{"compound": "AgInSTe", "space_group": "I2_12_12_1, #24", "method": "PBEsol", "remark": "without LO-TO splitting", "highest-frequency Γ mode without LO–TO splitting [cm-1]": 281}
{"compound": "Ca2BiTaO6", "space_group": "R-3", "method": "r2SCAN", "ε(0)": 109}
{"compound": "GaB2P2Sb", "space_group": "P3m1", "method": "SevenNet-l3i5 (machine-learned potential)", "ΔEf [eV/atom]": 0.0}
{"compound": "NaCaSb", "space_group": "F-43m, #216", "method": "PBEsol", "theoretical minimum vertical band gap [eV]": 1.872}
{"compound": "Zr2N2Se", "space_group": "P6_3/mmc, #194", "system": "+1% (0001) biaxial strain, out-of-plane dimension fixed", "method": "PET-OMAD-S+D3(BJ) (machine-learned potential)", "minimum optical phonon frequency ω_min at the Γ point (imaginary modes negative) [cm-1]": 76.10}
{"compound": "YPd6Zn", "space_group": "P4/mmm, #123", "method": "r²SCAN-L", "remark": "doubtful: it includes the strain energy of another functional's geometry", "ΔEf [eV/atom]": -0.6}
{"compound": "LiBiTi2O6", "space_group": "P4mm, #99", "method": "PBEsol", "volume per atom [Å³/atom]": 12}
{"compound": "Ti2PtIn", "space_group": "P4/mmm, #123", "method": "SevenNet-l3i5 (machine-learned potential)", "minimum optical phonon frequency ω_min at the Γ point (imaginary modes negative) [cm-1]": 51.64}